Simulation summary

At the LAK on r²SCAN geometries level, an O atom (neighbours Ga at 1.88 Å (which has 4 O), In at 2.18 Å (6 O), In at 2.26 Å (5 O), In at 2.29 Å (5 O); 2.72 Å from the defect) at an O vacancy (charge 0; the missing O was bonded to 2 In and 2 Zn; nearest metals Zn at 1.5 Å, Zn at 1.9 Å, In at 1.9 Å, In at 2.4 Å and Ga at 3.5 Å) in amorphous InGaZnO₄ generated with a cooling rate of 270 K/ps (remark: such values missed their lab check; a learned potential made the glass) shows an oxygen-17 quadrupolar coupling C_Q of 2.78 MHz and an EFG asymmetry parameter η of 0.59.